Ba6PtCuAu2 (R3, rhombohedral) | r2SCAN | volume 42.6 Å³ per atom
Nb2Ga3 (P4/m, tetragonal) | r2SCAN | volume 16.2 Å³ per atom
Nb12PtIn3 (Pmmm, orthorhombic) | r2SCAN | volume 18.3 Å³ per atom
Ni2RhS4 (P-1, triclinic) | r2SCAN | volume 15.3 Å³ per atom
Ca3Pd2In3Ge (P-62m, hexagonal) | r2SCAN | volume 23.1 Å³ per atom
PbTcBr6 (C2/m, monoclinic) | r²SCAN+rVV10 | volume 34.8 Å³ per atom
Ba4AuZn (P4/mmm, tetragonal) | r²SCAN+rVV10 | volume 41.7 Å³ per atom
NbRhZn2 (Pmmn, orthorhombic) | r2SCAN | volume 14.9 Å³ per atom
Fe4Pt5Au (P4/mmm) | r2SCAN | volume 14.4 Å³ per atom
Na2HfTe3O12 (R-3m, rhombohedral) | r2SCAN | volume 15.1 Å³ per atom
Sc2InSe4 (Cmcm, orthorhombic) | r2SCAN | volume 23.8 Å³ per atom
K4La3US8 (R-3m) | r²SCAN+rVV10 | volume 28.3 Å³ per atom
Zr3CuAl3Ge2 (P-62m) | r2SCAN | volume 17.0 Å³ per atom
GdMgCu (P-62m) | r2SCAN | volume 21.7 Å³ per atom
Ta4NbRu (Cmmm, orthorhombic) | r2SCAN | volume 17.1 Å³ per atom
Ca2TaIr4Ge3 (P-4m2) | r2SCAN | volume 18.4 Å³ per atom
ScCr6P4 (P-6m2, hexagonal) | r2SCAN | volume 13.8 Å³ per atom
NaAgF3 (P2_1/c, monoclinic) | r2SCAN | volume 14.0 Å³ per atom
Sr2CaAs2 (P-3m1, trigonal) | r²SCAN+rVV10 | volume 30.6 Å³ per atom
Ca2InMoO6 (C2/m, monoclinic) | r²SCAN+U | volume 12.5 Å³ per atom
Co2PdSe4 (Fd-3m, cubic) | r2SCAN | volume 18.2 Å³ per atom
Ni7GaP2 (I4/mmm, tetragonal) | r2SCAN | volume 11.4 Å³ per atom
Mg2Rh4InGe (P4/mmm, tetragonal) | r2SCAN | volume 14.7 Å³ per atom
CaAc4Se7 (Cm) | r²SCAN+rVV10 | volume 31.8 Å³ per atom
Ba8Ga2Sn (C2/m, monoclinic) | r2SCAN | volume 44.3 Å³ per atom
KNbWO6 (Ima2) | r2SCAN | volume 15.8 Å³ per atom
LuBr2Cl (C2, monoclinic) | r²SCAN+rVV10 | volume 31.4 Å³ per atom
C16H16N4O (P-1, triclinic) | r²SCAN+rVV10 | volume 9.2 Å³ per atom
Rb2BaPu3O12 (R-3m) | r2SCAN | volume 17.7 Å³ per atom
Mg2PtSn (Cmc2_1, orthorhombic) | r2SCAN | volume 20.0 Å³ per atom
Cs2SiSeS2 (C2/m, monoclinic) | r²SCAN+rVV10 | volume 33.6 Å³ per atom
TlFeBr5 (P-1, triclinic) | r²SCAN+U+rVV10 | volume 34.6 Å³ per atom